## amorphous In-Ga-O with In:Ga = 3:1, Ga atom (with a share of the trapped electrons; neighbours O at 1.83, 1.91 and 1.93 Å; nearest metal In at 2.75 Å; 2.83 Å from the defect) at interstitial H (charge -1; as a hydroxyl; nearest metals In at 2.6 Å, Ga at 2.8 Å, Ga at 2.8 Å, In at 2.9 Å and Ga at 3.0 Å)
HSE06 on r2SCAN geometries results
remark: such values missed their lab check; a learned potential made the glass; it may ionize in a larger cell; metals trap two of the electrons, and in HSE06 such forms are almost never as stable as charge +1; the sign means little, as η is near 1
⁷¹Ga C_Q: -14.3 MHz
quadrupole asymmetry parameter η: 0.92

## InGaZnO4 in a low-density amorphous state at 5.53 g/cm³, Ga atom (neighbours O at 1.79, 1.83, 1.89 and 1.95 Å; nearest metal Zn at 2.82 Å; 3.06 Å from the defect) at an O vacancy (charge +2; the missing O was bonded to 1 In and 2 Ga; nearest metals In at 2.3 Å, Ga at 2.5 Å, Zn at 2.9 Å, Ga at 3.1 Å and Ga at 3.5 Å)
r2SCAN results
remark: such values missed their lab check; a learned potential made the glass
⁷¹Ga C_Q: -20.0 MHz
quadrupole asymmetry parameter η: 0.46